Computed values

2H-SnS₂
functional: PBE+D3
V/N: 23.3 Å^3/atom

NbAs (space group I4₁md, no. 109)
functional: DFT (r2SCAN)
isotropic shear modulus μ (Hill approximation): 94.80 GPa
Young's modulus (Voigt–Reuss–Hill average): 240.2 GPa
single-crystal elastic constant C11: 288.8 GPa
single-crystal elastic constant C12: 142.5 GPa
single-crystal elastic constant C13: 114.9 GPa
single-crystal elastic constant C33: 235.6 GPa